Relaxed structures from a DFT study of Si on O's site in Ta2O5 (C2/c)

They can include metastable forms and reference structures, such as a clean host or a free molecule. Learned potentials proposed many of the starting structures, and made any amorphous part.

A periodic cell (O49SiTa20, charge +6), relaxed in r2SCAN with forces of up to 0.26 eV/Å left:
70
Lattice="6.4114 -7.3006 0.0282 -7.7548 -2.4335 5.341 -5.068 -7.3006 -5.3974" pbc="T T T"
Ta -0.807 -13.451 -4.355
Ta -3.572 -10.944 -4.005
Ta -3.401 -6.143 -4.038
O -5.339 -6.647 -3.689
O -1.688 -14.943 -3.363
O -1.65 -10.053 -3.366
O -4.2 -9.462 -2.901
O 2.088 -12.111 -2.561
O -6.995 -9.957 -2.479
O -0.552 -12.569 -2.423
O -3.146 -11.839 -2.075
O 3.17 -9.418 -2.038
O -3.072 -7.067 -2.032
Si -5.516 -5.942 -1.987
O 0.301 -5.508 -1.491
O -6 -12.66 -1.409
Ta -1.403 -10.956 -1.447
Ta -7.824 -8.519 -1.434
O -5.891 -7.542 -1.426
Ta -4.227 -13.327 -1.274
O 0.384 -10.214 -1.343
Ta -4.167 -8.645 -1.254
Ta 2.079 -6.093 -1.33
Ta -1.56 -5.928 -1.321
Ta 2.168 -10.723 -1.11
O -8.734 -11.863 -0.844
O -2.377 -14.26 -0.676
O -2.393 -9.431 -0.699
O 4.062 -6.977 -0.684
O -2.47 -4.49 -0.575
O -5.086 -5.351 -0.419
O -4.897 -14.884 -0.172
O -4.985 -10.038 -0.247
O 1.561 -7.593 -0.161
O 1.596 -2.719 -0.211
O -7.767 -14.325 0.109
O -1.352 -7.11 0.079
O -1.441 -2.165 0.143
O -1.385 -11.896 0.151
O -7.79 -9.434 0.186
O -10.249 -10.135 0.6
O -3.863 -7.671 0.639
O -3.895 -12.534 0.659
O 2.551 -5.228 0.695
O -3.937 -2.845 0.715
Ta -8.448 -11.185 0.85
Ta -1.985 -8.618 1.216
Ta -8.406 -6.109 1.192
O -6.709 -11.661 1.343
O -6.655 -6.837 1.304
O -0.253 -4.368 1.283
Ta -4.892 -10.981 1.369
O -0.224 -9.292 1.357
Ta -4.873 -6.172 1.419
Ta -2.008 -3.628 1.354
Ta 1.499 -8.456 1.472
O -3.071 -10.13 1.957
O -9.503 -7.71 1.99
O -3.049 -5.236 1.97
O -5.562 -4.583 2.398
O -5.583 -9.506 2.48
O 0.83 -7.024 2.557
O -1.974 -7.683 2.825
O -8.457 -5.215 2.822
O -4.572 -6.993 3.282
O -4.493 -2.086 3.385
Ta -2.625 -6.225 3.818
Ta -2.677 -11.014 3.892
O -0.954 -10.21 4.042
Ta -5.633 -3.651 3.972

A periodic cell (O49SiTa20, charge +4), relaxed in r2SCAN with forces of up to 0.21 eV/Å left:
70
Lattice="6.4114 -7.3006 0.0282 -7.7548 -2.4335 5.341 -5.068 -7.3006 -5.3974" pbc="T T T"
Ta -0.884 -13.386 -3.997
Ta -3.65 -10.931 -3.953
Ta -3.443 -5.997 -3.843
O -1.738 -14.977 -3.333
O -1.79 -10.079 -3.344
O 2.05 -11.914 -2.816
O -4.291 -9.471 -2.819
O -0.683 -12.417 -2.483
O -7.214 -10.076 -2.511
O -0.801 -7.574 -2.452
O -3.274 -11.844 -2.023
O 3.118 -9.434 -1.967
O -3.32 -6.942 -2.03
O -6.082 -12.676 -1.385
Ta -1.423 -10.855 -1.439
Ta -7.852 -8.561 -1.428
O -6.09 -7.794 -1.396
Ta -4.274 -13.326 -1.309
O 0.34 -10.19 -1.281
Ta -1.4 -6.087 -1.308
O 0.375 -5.387 -1.297
Ta 2.062 -11.01 -1.177
Ta -4.328 -8.496 -1.247
Ta 2.141 -6.069 -1.249
O -8.911 -11.769 -0.676
O 4.234 -6.894 -0.714
O -2.46 -4.542 -0.677
O -2.56 -14.322 -0.642
O -2.443 -9.37 -0.625
O -5.276 -15.06 -0.257
O -4.982 -10.024 -0.173
O 1.636 -7.573 -0.102
O -4.988 -5.187 -0.141
O 1.397 -2.657 -0.131
O -7.781 -14.381 0
O -1.456 -11.896 0.126
O -7.867 -9.449 0.182
O -1.447 -2.168 0.188
O -1.444 -7.011 0.276
O -4.008 -12.596 0.68
O -10.402 -10.05 0.67
O -3.941 -7.671 0.725
O 2.547 -5.174 0.698
O -3.957 -2.83 0.698
Ta -8.478 -6.061 1.146
O -6.788 -11.683 1.325
Ta -8.537 -10.928 1.299
O -0.35 -9.238 1.348
Ta -2.139 -8.574 1.306
O -6.757 -6.86 1.302
O -0.327 -4.384 1.343
Ta -2.101 -3.668 1.267
Ta -5.015 -10.991 1.383
Ta 1.435 -8.568 1.455
Ta -5.005 -6.143 1.453
O -3.121 -10.134 1.983
O -9.532 -7.637 1.99
O -3.092 -5.294 2.003
O -5.605 -9.497 2.545
O 0.799 -7.052 2.559
O -5.636 -4.607 2.577
O -8.415 -5.17 2.805
O -2 -7.809 3.133
O -4.573 -6.958 3.356
O -4.644 -2.097 3.369
Ta -2.895 -11.152 3.882
Ta -2.842 -5.87 3.907
O -1.115 -10.041 4.14
Ta -5.697 -3.602 4.122
Si -1.768 -8.491 4.742

A periodic cell (O49SiTa20, charge +1, atomic moments summing to 0.7 μB), relaxed in r2SCAN with forces of up to 0.28 eV/Å left:
70
Lattice="6.4114 -7.3006 0.0282 -7.7548 -2.4335 5.341 -5.068 -7.3006 -5.3974" pbc="T T T"
Ta -0.718 -13.428 -4.073
Si -5.31 -8.181 -4.117
Ta -3.576 -11.041 -3.954
Ta -3.687 -6.125 -4
O -1.89 -14.931 -3.337
O -1.855 -10.056 -3.332
O -4.552 -9.224 -3
O 2.053 -11.956 -2.798
O -7.173 -9.942 -2.635
O -0.793 -12.472 -2.502
O -0.739 -7.573 -2.537
O -3.34 -11.771 -2.016
O 3.125 -9.388 -2.011
O -3.295 -6.976 -2.031
Ta -7.854 -8.506 -1.455
Ta -1.428 -6.057 -1.482
Ta -1.44 -10.929 -1.416
O 0.345 -5.371 -1.358
Ta -4.323 -13.386 -1.288
O -6.078 -12.663 -1.344
Ta 2.106 -10.955 -1.265
O 0.325 -10.234 -1.334
O -6.059 -7.757 -1.339
Ta 2.123 -6.102 -1.268
Ta -4.295 -8.436 -1.124
O -2.489 -14.266 -0.68
O -8.861 -11.85 -0.71
O -2.474 -9.375 -0.701
O 3.959 -6.973 -0.659
O -2.397 -4.443 -0.7
O -5.014 -14.943 -0.216
O -4.964 -10.04 -0.218
O 1.437 -7.575 -0.151
O -4.927 -5.097 -0.103
O 1.442 -2.631 -0.056
O -7.808 -14.384 0.132
O -7.747 -9.485 0.091
O -1.469 -6.999 0.12
O -1.486 -11.892 0.16
O -1.16 -1.904 0.277
O -10.168 -10.035 0.593
O -3.858 -2.73 0.632
O -3.98 -12.542 0.677
O -3.981 -7.623 0.672
O 2.45 -5.214 0.685
Ta -8.53 -10.956 1.218
Ta -2.05 -8.497 1.244
Ta -8.56 -6.125 1.21
O -6.748 -11.73 1.293
O -0.319 -9.241 1.339
O -6.765 -6.797 1.31
O -0.331 -4.316 1.342
Ta -2.152 -3.726 1.254
Ta -5.019 -11.003 1.37
Ta 1.48 -8.513 1.437
Ta -5.029 -6.053 1.481
O -9.578 -7.672 1.949
O -3.126 -10.064 1.965
O -3.097 -5.196 2.016
O -5.634 -9.48 2.491
O 0.717 -7.017 2.534
O -5.628 -4.588 2.588
O -2.114 -7.556 2.812
O -8.555 -5.19 2.823
O -4.617 -6.968 3.355
O -4.62 -2.088 3.364
Ta -2.816 -10.899 3.768
O -1.052 -10.214 3.916
Ta -2.784 -6.088 3.989
Ta -5.656 -3.568 4.169

A periodic cell (O49SiTa20, charge +3, atomic moments summing to 0.7 μB), relaxed in r2SCAN with forces of up to 0.23 eV/Å left:
70
Lattice="6.4114 -7.3006 0.0282 -7.7548 -2.4335 5.341 -5.068 -7.3006 -5.3974" pbc="T T T"
Ta -0.846 -13.403 -4.026
Ta -3.629 -10.938 -3.936
Ta -3.654 -6.141 -3.844
O -1.725 -14.972 -3.345
O -1.782 -10.081 -3.333
O 2.029 -11.938 -2.795
O -4.282 -9.466 -2.83
O -0.697 -12.426 -2.509
O -7.209 -10.056 -2.522
O -0.752 -7.566 -2.451
O -3.274 -11.845 -2.021
O 3.12 -9.427 -1.965
O -3.226 -6.963 -1.903
O -6.084 -12.655 -1.406
Ta -1.444 -10.918 -1.39
Ta -7.864 -8.552 -1.417
O -6.103 -7.783 -1.37
Ta -4.287 -13.357 -1.296
O 0.328 -10.221 -1.272
Ta -4.332 -8.469 -1.267
Ta -1.433 -6.067 -1.346
O 0.381 -5.379 -1.294
Ta 2.06 -11.007 -1.187
Ta 2.136 -6.06 -1.245
O -2.551 -14.319 -0.653
O -8.901 -11.773 -0.679
O 4.227 -6.897 -0.697
O -2.459 -4.517 -0.664
O -2.441 -9.385 -0.614
O -5.229 -15.006 -0.34
O -4.974 -10.004 -0.177
O 1.626 -7.573 -0.109
O -4.987 -5.178 -0.126
O 1.41 -2.668 -0.128
O -7.748 -14.392 -0.029
O -1.487 -11.952 0.138
O -7.875 -9.457 0.177
O -1.438 -2.149 0.183
O -1.445 -6.998 0.265
O -4.014 -12.58 0.679
O -10.401 -10.084 0.68
O -3.955 -7.667 0.734
O 2.569 -5.18 0.695
O -3.953 -2.818 0.704
Ta -8.554 -6.157 1.215
O -6.774 -11.675 1.324
Ta -8.536 -10.935 1.32
O -0.344 -9.234 1.341
Ta -2.132 -8.558 1.262
O -6.777 -6.859 1.325
O -0.316 -4.368 1.345
Ta -2.09 -3.65 1.257
Ta -5 -10.973 1.373
Ta 1.44 -8.563 1.449
Ta -5.025 -6.15 1.454
O -3.12 -10.122 1.988
O -9.577 -7.641 2.026
O -3.093 -5.279 1.998
O -5.601 -9.49 2.55
O 0.812 -7.035 2.536
O -5.634 -4.605 2.583
O -8.422 -5.157 2.812
O -1.997 -7.791 3.099
O -4.575 -6.947 3.357
O -4.642 -2.095 3.367
Ta -2.897 -11.122 3.87
Ta -2.84 -5.863 3.881
O -1.095 -10.023 4.128
Ta -5.688 -3.611 4.132
Si -1.685 -8.436 4.705
